First-principles data

Formula; Case; Method; Remark; Result
a 5-layer stack of MoS2 in AbA CaC BcB AbA BaB stacking; sites lettered from the bottom, anions in capitals; optB86b-vdW; not checked against measurements; "atom-averaged electrostatic potential of layer 2 minus that of layer 1 (counting from the bottom) 66.6 mV; atom-averaged electrostatic potential of layer 3 minus that of layer 2 (counting from the bottom) 59.4 mV; atom-averaged electrostatic potential of layer 4 minus that of layer 3 (counting from the bottom) 57.8 mV; atom-averaged electrostatic potential of layer 5 minus that of layer 4 (counting from the bottom) -7.9 mV"
an 8-layer stack of WS2 in AbA BcB CaC AbA BcB CaC AbA BcB stacking; sites lettered from the bottom, anions in capitals; rev-vdW-DF2 with spin-orbit coupling; not checked against measurements; "atom-averaged electrostatic potential of layer 2 minus that of layer 1 (counting from the bottom) -51.8 mV; atom-averaged electrostatic potential of layer 3 minus that of layer 2 (counting from the bottom) -60.7 mV; atom-averaged electrostatic potential of layer 4 minus that of layer 3 (counting from the bottom) -60.8 mV; atom-averaged electrostatic potential of layer 5 minus that of layer 4 (counting from the bottom) -60.8 mV; atom-averaged electrostatic potential of layer 6 minus that of layer 5 (counting from the bottom) -60.8 mV; atom-averaged electrostatic potential of layer 7 minus that of layer 6 (counting from the bottom) -60.9 mV"
a 5-layer stack of BN in Ab Ba Ab Ba Ab stacking; sites lettered from the bottom, anions in capitals; HSE06 on r²SCAN+rVV10 geometries; not checked against measurements; "atom-averaged electrostatic potential of layer 2 minus that of layer 1 (counting from the bottom) 22.1 mV; atom-averaged electrostatic potential of layer 3 minus that of layer 2 (counting from the bottom) 0.6 mV; atom-averaged electrostatic potential of layer 4 minus that of layer 3 (counting from the bottom) -0.6 mV; atom-averaged electrostatic potential of layer 5 minus that of layer 4 (counting from the bottom) -22.1 mV"
8-layer WSe2 with AbA BcB CaC AbA BcB CaC AbA BcB stacking; sites lettered from the bottom, anions in capitals; r²SCAN+rVV10; not checked against measurements; "atom-averaged electrostatic potential of layer 2 minus that of layer 1 (counting from the bottom) -40.0 mV; charge transfer (CT) in electrons from lower layer 1 to upper layer 2 1.33 ×10¹² cm⁻²; atom-averaged electrostatic potential of layer 3 minus that of layer 2 (counting from the bottom) -48.4 mV; charge transfer (CT) in electrons from lower layer 2 to upper layer 3 1.44 ×10¹² cm⁻²; atom-averaged electrostatic potential of layer 4 minus that of layer 3 (counting from the bottom) -49.0 mV; charge transfer (CT) in electrons from lower layer 3 to upper layer 4 1.45 ×10¹² cm⁻²"